DFT results

formula & system & functional & remark & lowest unoccupied level of the slab (after the step, with any gaseous product gone, relative to vacuum) [eV] \\
\hline
α-cristobalite SiO2(101) with 4.9 single silanols per nm² & reaction Sn-O-H* + SiH(NMe2)3 → Sn-O-SiH(NMe2)2* + HNMe2 (next cycle's ligand exchange; following O-H* + SnCl4 → O-SnCl3* + HCl and then O-SnCl3* + H2O → O-SnCl2(OH)* + HCl and then O-SnCl2(OH)* + H2O → O-SnCl(OH)2* + HCl and then O-SnCl(OH)2* + H2O → O-Sn(OH)3* + HCl; the grafted Sn is bonded to one O and one OH of the surface), 1.63 nm² cell & HSE06-D3(BJ)//r2SCAN+rVV10 & the starting surface has a lower form & -1.30 \\